DFT results

DFT (r2SCAN) gives an O atom (bonded to 3 Ga; 3.49 Å from the defect) at interstitial H (charge +1; as a hydroxyl; nearest metals Zn at 2.4 Å, Ga at 2.4 Å, Ga at 2.5 Å, Zn at 2.6 Å and Ga at 2.7 Å) in amorphous Ga-Zn-O with Ga:Zn = 2:1 (remark: not checked against measurements; a learned potential made the glass; without the cell's charged background, about 0.2 eV higher per unit of positive charge; with the core hole its sign may differ) an O 1s BE shift (initial state only) vs. mean O BE of the defect-free film of -0.36 eV and an O 1s BE shift (initial state only, same atom, defective minus pristine) of 0.15 eV.
DFT (r2SCAN) predicts that an O atom (bonded to 3 Ga and 1 Zn; 2.68 Å from the defect) at interstitial H (charge -1; as H on metal; nearest metals In at 1.8 Å, Ga at 2.0 Å, Zn at 2.0 Å, Ga at 2.8 Å and Ga at 3.1 Å) in amorphous In-Ga-Zn oxide (In:Ga:Zn = 3:2:1) (remark: not checked against measurements; a learned potential made the glass; usually not the lowest form at this charge; without the cell's charged background, about 0.2 eV higher per unit of positive charge; with the core hole its sign may differ) has an O 1s BE shift (initial state only) vs. mean O BE of the defect-free film of 0.80 eV and an O 1s BE shift (initial state only, same atom, defective minus pristine) of 0.36 eV.
DFT (r2SCAN) gives an O atom (bonded to 2 Ga and 1 Zn; 3.95 Å from the defect) at an O vacancy (charge 0; the missing O was bonded to 2 In and 2 Zn; nearest metals In at 1.9 Å, In at 1.9 Å, Zn at 2.2 Å, Zn at 2.3 Å and Ga at 3.4 Å) in a-InGaZnO4 cooled at a rate of 3 × 10¹² K/s (remark: not checked against measurements; a learned potential made the glass; with the core hole its sign may differ) an O 1s BE shift (initial state only) vs. mean O BE of the defect-free film of 0.11 eV and an O 1s BE shift (initial state only, same atom, defective minus pristine) of 0.01 eV.
DFT (r2SCAN) predicts that an O atom (neighbours Zn at 1.97 Å (which has 4 O), Zn at 2.01 Å (5 O), Zn at 2.01 Å (4 O), In at 2.21 Å (5 O)) in amorphous In-Zn-O with In:Zn = 1:5 (defect-free, quenched sample 4) (remark: not checked against measurements; a learned potential made the glass) has an O 1s BE shift (initial state only) vs. mean O BE of the defect-free film of 0.05 eV.